Computed values

SiTeS4 (I4/mcm, tetragonal) | r²SCAN+rVV10 (remark: without spin-orbit coupling) | calculated band gap 0.0 eV
Mg8Fe2O11 (magnesium iron oxide) (P-3m1, trigonal) | r2SCAN | calculated band gap 1.6 eV
CaTiC (calcium titanium carbide) (P-3, trigonal) | r2SCAN | calculated band gap 0.0 eV
Sn2GeAs4 (P-1) | r²SCAN+rVV10 | calculated band gap 0.3 eV
Be12Sb4O21 (P1, triclinic) | r2SCAN | calculated band gap 3.3 eV
Li3BaHoO4 (lithium barium holmium oxide) (P2_1/m, monoclinic) | r2SCAN (remark: 4f levels left out) | calculated band gap 4.0 eV
Ac2NI3 (Pbcn, orthorhombic) | HSE06 | calculated band gap 3.5 eV
Co3MnSe4 (P-4m2) | r²SCAN+rVV10 | calculated band gap 0.8 eV